formula & space group & case & theory & remark & highest Γ-point phonon frequency [cm⁻¹] \\
\hline
silver copper sulfide & Cmcm & biaxially strained by -1.5% in the (001) plane & DFT-PBE & without LO-TO splitting & 301 \\